Calculated properties

Calculations on GaAl2AsSb2 [P3m1] with HSE yield a calculated widest band gap in the vicinity of the Fermi level of 0.463 eV and a calculated electronic gap between occupied and empty levels of 0.463 eV. With PET-OMAD-S (machine-learned potential), we obtain for Hg substituting for In in Y5InGa2 [Fmmm] (1 in 4) a substitution energy of 0.10 eV. With GGA-PBEsol, we obtain for Sc substituting for Hf (site 4 of 4) in Hf7TiC8 [C2/m] (1 in 14) a DOS within ~0.4 eV of EF of 0.168 states/eV per atom. Calculations on a freestanding sheet of NbS2H [R3m] (N = 2 layers) with rev-vdW-DF2 (remark: doubtful) yield an E_vac − E_CBM of 4.54 eV.